Calculations on Ca2Ga4Se5S3 [P1, no. 1] with r2SCAN meta-GGA yield a mean distance from Se to its 2 nearest neighbours of 2.416 Å.
Calculations on ZnHfO3 [R3c, no. 161] (at the lattice parameters of ZnTiO3) with r²SCANh yield a computed smallest direct gap of 5.793 eV.